DFT results

formula & system & method & remark & infrared intensity per cell for polarization perpendicular to the surface [km/mol] \\
\hline
hydroxylated α-cristobalite SiO$_{2}$(101) (single silanols, 4.9 OH/nm²) & band of the antisymmetric N-C stretch of CH3 bonded to N (mixed with the rock of CH3 bonded to N; the higher in wavenumber of 2 such; one mode per cell) at the reacting site after the step O-HfCl3* + Me2NNH2 → O-HfCl2(NHNMe2)* + HCl (earlier: HfCl4 binds at O-H and loses Cl as HCl), cell covering 1.6 square nanometres & DFT-PBEsol & not checked against measurements; the product may have lower forms & 1.2 \\
Si(110) with adsorbed H covering the rest of the surface & band of the Si-H stretch of SiH bonded to three Si (2 modes per cell) at the reacting site after the step SiH2Cl2(g) → SiH2Cl* + Cl* (at two bonded surface atoms (bare Si and bare Ge)), cell covering 1.3 square nanometres & rev-vdW-DF2 & not checked against measurements; the product may have lower forms & 9.9 \\